First-principles data

| compound | case | functional | remark | result |
|---|---|---|---|---|
| the reaction Mo(CH2CHCH2)Cp(CO)2* → Mo(CH2CHCH)Cp(CO)2* + H* on Mo(110) precovered with 11.4 H per nm² | 1.75 nm² cell | RPBE//rev-vdW-DF2 | - | transition-state level on the energy profile, with the gas-phase reactant as zero 0.02 eV; transition-state energy relative to that on the clean surface, both referenced to the gas phase 1.49 eV |
| the reaction Rh(cod)(Cp)* → Rh(cyclo[CH2CH2CHCHCH2CHCHCH])(Cp)* + H* on Rh(111) | cod: 1,5-cyclooctadiene | RPBE//rev-vdW-DF2 | - | transition-state level on the energy profile, with the gas-phase reactant as zero 1.08 eV |
| Zn(C<sub>2</sub>H<sub>5</sub>)Cl(ads) → Zn(C<sub>2</sub>H<sub>5</sub>)(ads) + Cl(ads) on the Ir(111) surface | - | optB88-vdW//rev-vdW-DF2 | the same calculation in rev-vdW-DF2 missed its lab check | transition-state level on the energy profile, with the gas-phase reactant as zero -1.58 eV |
| MoOI<sub>4</sub>(ads) → MoI<sub>4</sub>(ads) + O(ads) on Si-terminated tetragonal MoSi<sub>2</sub>(112) | - | RPBE//rev-vdW-DF2 | an earlier saddle may be higher | transition-state level on the energy profile, with the gas-phase reactant as zero -1.83 eV |
| the reaction HCl* → Cl* + H* on Al-terminated θ-CuAl2(001) precovered with 9.6 Cl per nm² | 1.46 nm² cell | optB88-vdW//rev-vdW-DF2 | the same calculation in rev-vdW-DF2 missed its lab check on clean surfaces' barriers; the layer has a lower arrangement that the search missed; the surface itself rearranges; may include a further rebuilding of the surface; any barrier to entering the layer is left out | transition-state level on the energy profile, with the gas-phase reactant as zero 0.12 eV |
| reaction TiCpCl3* → TiCpCl2* + Cl* on Si-terminated C54-TiSi2(111) precovered with 18.4 Si per nm² | 1.36 nm² cell | rev-vdW-DF2 | this method missed its lab check on clean surfaces' barriers; the surface itself rearranges; the layer rearranges into a lower form than its reference; the layer is metastable; only an estimate, as no saddle converged; a reactant or product has no intact minimum | transition-state level on the energy profile, with the gas-phase reactant as zero -1.19 eV; transition-state energy relative to that on the clean surface, both referenced to the gas phase -0.99 eV |
| reaction Ru(C6H6)(chd)* → Ru(chd)* + C6H6* on Ru(0001) precovered with 3.8 NH per nm² | 1.59 nm² cell, chd: 1,3-cyclohexadiene | r2SCAN+rVV10//rev-vdW-DF2 | the same calculation in rev-vdW-DF2 missed its lab check on clean surfaces' barriers; the path may rise further; any barrier to entering the layer is left out; only an estimate, as no saddle converged | transition-state level on the energy profile, with the gas-phase reactant as zero -0.47 eV |
| AlFI<sub>2</sub>* dissociation to AlFI* + I* on the CoAl(110) surface exposing both Al and Co | - | RPBE//rev-vdW-DF2 | - | transition-state level on the energy profile, with the gas-phase reactant as zero -2.04 eV |